Computed values

amorphous InGaZnO4 of low density (5.53 g/cm³)
functional: r2SCAN
remark: a learned potential made the glass
⟨d(In–O)⟩: 2.172 Å
⟨d(Ga–O)⟩: 1.875 Å
⟨d(Zn–O)⟩: 2.007 Å
average coordination number of In: 5.40
average coordination number of Ga: 4.18
average coordination number of Zn: 4.15